DFT results

Formula & Method & Remark & ΔE for moving the solute from its most stable bulk Cu site to the segregation site (negative = downhill) [eV] \\
\hline
C diffusion along the Σ27 (115)[1-10] symmetric tilt grain boundary in fcc Cu & r²SCAN & this method missed its lab check & -0.55 \\